Computed values

We ran DFT-HSE06 on O on C's site with added H near the interface of nitrided SiO2 on the polar faces of 4H-SiC (0.9 Å into the 4H-SiC from interface 1, the Si face, (0001), of 4H-SiC against nitrided SiO2) (remark: one site in one model; shallow levels aren't counted) and found that its stable charge with the Fermi level at the VBM of 4H-SiC is 3 e and its stable charge with the Fermi level at the CBM of 4H-SiC is -1 e.